Simulation summary

Mg3Y3PtSi2 (P-62m); PET-OMat-S (machine-learned potential); bulk modulus K 77 GPa
trigonal CdKLiS₂ (P3m1, No. 156); PET-MAD-S 1.6 (machine-learned potential); average volume per atom 23 Å^3/atom
rhombohedral perovskite AlBiO₃, applied [11̄00]–[112̄0] shear of +6.75%; DFT (PBEsol) (remark: without LO-TO splitting); maximum zone-center phonon frequency (no LO-TO splitting) 721 cm^-1
cubic LiSr₃ (Pm3̄m, No. 221); DFT (PBEsol); average volume per atom 45 Å^3/atom
orthorhombic La₂NiSb (Amm2, No. 38); DFT (PBEsol); formation energy per atom -0.7 eV per atom
Mg2VTaN4 (P2/m); HSE06 hybrid DFT; largest on-site spin moment 1.573 μB
Ga4SeS5 (Cm); vdW-DF3-opt1; formation energy per atom -0.7 eV per atom
cubic Ge₄MgZn₇ (P4̄3m, No. 215); DFT (PBEsol); average DOS within approximately ±0.4 eV of the Fermi level 0.216 states/eV per atom; isotropic shear modulus μ (Hill approximation) 22.90 GPa; Young's modulus E in the Hill approximation 61.81 GPa; highest zone-center phonon frequency of the computed cell 274.2 cm^-1; VRH Poisson's ratio 0.350; polycrystalline P-wave velocity 4.074 km s⁻¹